First-principles data

According to r²SCAN+rVV10, the reaction Ru(EtCp)2 → C14H17Ru* + H* (by C-H scission; Ru(EtCp)2 = bis(ethylcyclopentadienyl)ruthenium) at a full inhibitor layer of ethanol (bound by EtOH → C2H5O* + ½ H2; 5.7 per nm²), less one molecule per cell, on pristine Ru(0001) (supercell area of 1.57 nm²) (remark: an unconfirmed saddle; the inhibitors move aside, over an unknown barrier) has a Bader charge of the reacting Ru atom at the transition state of 0.10 e, a Bader charge of the reacting C atom at the transition state of -0.26 e and a Bader charge of the reacting H atom at the transition state of -0.02 e.